HSE gives B on the Sc site in cubic Sc2O3 (space group Ia-3) (at the 24d position, 6 × O at ⟨d⟩ = 2.12 Å) (remark: the host's gap may be too narrow) a transition level ε(0/-2) measured from the VBM of 5.12 eV and a transition level ε(0/-2) measured down from the CBM of 0.59 eV.
HSE06 on r²SCAN geometries predicts that an extra Ir atom in fluorosilicate glass (SiOF) with 7% F (mean over cells' lowest sites) (remark: not checked against measurements; the glass is a bond-switching model) has a transition level ε(+2/+1) measured from the VBM of 2.23 eV, a transition level ε(+1/0) measured from the VBM of 3.39 eV and a transition level ε(0/-1) measured from the VBM of 5.24 eV.
r²SCAN+rVV10 predicts that substitutional Co on the W site with an adjacent H adatom in freestanding single-layer 2H-WS2 (remark: such values missed their lab check) has a transition level ε(+1/0) measured from the VBM of 0.33 eV, a transition level ε(+1/0) measured down from the CBM of 1.64 eV, a Fermi-level position of the +1/0 charge-state transition, with the vacuum level as zero of -5.62 eV, a transition level ε(0/-1) measured from the VBM of 1.39 eV, a transition level ε(0/-1) measured down from the CBM of 0.58 eV and a Fermi-level position of the 0/-1 charge-state transition, with the vacuum level as zero of -4.56 eV.
r²SCAN with HSE06 band edges + a hydrogenic model with r²SCAN's band mass gives interstitial Li in zincblende Ge0.5Si0.5 (remark: a lower state may be missing) a transition level ε(+1/0) measured from the VBM of 1.07 eV and a transition level ε(+1/0) measured down from the CBM of 0.02 eV.